Computed values

formula & case & theory & remark & P–H bond length at the defect [Å] \\
\hline
3C-SiC & P–H complex (P$_{Si}$–H$_{i}$), 3C, Q = 0 e, C3v geometry & HSE06 at r2SCAN's lattice & the defect has a further local mode, which wasn't calculated & 1.750 \\